Computed values

trigonal Ti2CuAl3 (P3m1) by r2SCAN+rVV10 -> electronic DOS in a window of about ±0.4 eV centered on the Fermi energy 0.659 states/eV per atom
monoclinic Ag4CuAl3 (P2/m), neutral vacancy on the Al sublattice (V_{Al}) (next to 8 Ag and 4 Al), 32-atom supercell by GGA-PBEsol -> electronic DOS in a window of about ±0.4 eV centered on the Fermi energy 0.279 states/eV per atom
rhombohedral Hf2CSb (R-3m), P substitutional on C (P_{C}), sublattice concentration 1/7 by r²SCAN -> electronic DOS in a window of about ±0.4 eV centered on the Fermi energy 0.474 states/eV per atom
Sc4ZrAg3 (P4/mmm), neutral Zr vacancy, 32-atom cell by r²SCAN -> electronic DOS in a window of about ±0.4 eV centered on the Fermi energy 1.072 states/eV per atom
hexagonal TiTaAlN (P-6m2), neutral Ti antisite on the Ta site (Ti_{Ta}), 32-atom supercell by r²SCAN -> electronic DOS in a window of about ±0.4 eV centered on the Fermi energy 0.402 states/eV per atom
rhombohedral Pt2BiSe3 (R-3m), neutral vacancy on the Pt sublattice (V_{Pt}) (6-fold site), 48-atom supercell by LDA -> electronic DOS in a window of about ±0.4 eV centered on the Fermi energy 0.366 states/eV per atom
hexagonal Sc3ZnO (P63/m) by HSE (remark: doubtful) -> electronic DOS in a window of about ±0.4 eV centered on the Fermi energy 0.646 states/eV per atom
hexagonal WRh3 (P63/mmc), Zn substitutional on Rh (Zn_{Rh}), sublattice concentration 1/18 by r²SCAN -> electronic DOS in a window of about ±0.4 eV centered on the Fermi energy 0.650 states/eV per atom
orthorhombic CaZnIn (Pnma) by GGA-PBEsol -> electronic DOS in a window of about ±0.4 eV centered on the Fermi energy 0.422 states/eV per atom
tetragonal Hf4RhAu (P4/mmm) by mBEEF -> electronic DOS in a window of about ±0.4 eV centered on the Fermi energy 0.557 states/eV per atom
Fe3Co2Pd4Ni3 (Pmm2) by N12 -> electronic DOS in a window of about ±0.4 eV centered on the Fermi energy 0.919 states/eV per atom, DOS spin polarization near EF -63.55 %, largest single-site spin moment (m_max) 2.938 μ_B
monoclinic Y3Ag2Al7 (C2/m), Pb substitutional on Al (Pb_{Al}) (6-fold site), sublattice concentration 1/21 by HSE -> electronic DOS in a window of about ±0.4 eV centered on the Fermi energy 0.269 states/eV per atom
tetragonal ScAl2Si (P4/mmm), Ga substitutional on Al (Ga_{Al}), sublattice concentration 1/16 by LDA -> electronic DOS in a window of about ±0.4 eV centered on the Fermi energy 0.398 states/eV per atom
antiperovskite Ni3InN by optB88-vdW -> electronic DOS in a window of about ±0.4 eV centered on the Fermi energy 0.454 states/eV per atom
orthorhombic Hf3Co4Ge4 (Immm), neutral interstitial C (C_{i}), 33-atom supercell by BEEF-vdW -> electronic DOS in a window of about ±0.4 eV centered on the Fermi energy 0.623 states/eV per atom
tetragonal V2MoMn (P4/mmm), Fe substitutional on Mn (Fe_{Mn}), sublattice concentration 1/8 by SOGGA -> electronic DOS in a window of about ±0.4 eV centered on the Fermi energy 0.644 states/eV per atom
monoclinic Ba2MgAgAl4 (C2/m) by GGA-PBEsol -> electronic DOS in a window of about ±0.4 eV centered on the Fermi energy 0.689 states/eV per atom, polycrystalline shear modulus in the Voigt-Reuss-Hill approximation 22.62 GPa, Young's modulus (Voigt–Reuss–Hill average) 56.98 GPa, ΔH_mix relative to BaAgAl2 (R-3m) and BaMgAl2 (R-3m) 4.186 meV atom⁻¹, Hill-averaged Poisson ratio 0.259, polycrystalline longitudinal sound velocity 4.224 km/s
delta′-NbN (P63/mmc) by TPSS -> electronic DOS in a window of about ±0.4 eV centered on the Fermi energy 0.221 states/eV per atom
monoclinic Sc2CoSi2 (C2/m), Bi substitutional on Si (Bi_{Si}) (next to 1 Co, 7 Sc and 1 Si), 25% Bi doping by GGA-PBEsol -> electronic DOS in a window of about ±0.4 eV centered on the Fermi energy 0.653 states/eV per atom
monoclinic PtSTe (C2/m), neutral S antisite on the Pt site (S_{Pt}), 36-atom supercell by HSE -> electronic DOS in a window of about ±0.4 eV centered on the Fermi energy 0.175 states/eV per atom
hexagonal Zr3Ti3Sn2Si (P-62m) by r²SCAN -> electronic DOS in a window of about ±0.4 eV centered on the Fermi energy 0.570 states/eV per atom
orthorhombic TaNb3N4 (Imm2) by GGA-PBEsol -> electronic DOS in a window of about ±0.4 eV centered on the Fermi energy 0.143 states/eV per atom
RuNi2Al3 (P-3m1) by r²SCAN -> electronic DOS in a window of about ±0.4 eV centered on the Fermi energy 0.490 states/eV per atom
hexagonal Ca2RhIn3 (P63/mmc), neutral vacancy on the Rh sublattice (V_{Rh}), 36-atom supercell by GGA-PBEsol -> electronic DOS in a window of about ±0.4 eV centered on the Fermi energy 0.518 states/eV per atom